DFT results

At the HSE06 hybrid DFT level, the (Y_Zr + H_i) complex in monoclinic zirconium oxide (charge +1, spin 1/2, about C1 symmetry, nucleus: O with 2 Zr at 2.03 to 2.10 Å and 1 Y at 2.16 Å, 2.74 Å from the atom with the most spin) (remark: a lower, rearranged state exists) shows a smallest-magnitude principal value of the ¹⁷O hyperfine tensor of 0.07 MHz, a ¹⁷O HFC principal value A_ii (second largest in magnitude) of 0.22 MHz, a ¹⁷O A-tensor eigenvalue of largest magnitude of -7.32 MHz and a core correction A_1c to the ¹⁷O Fermi-contact hyperfine coupling of 1.87 MHz.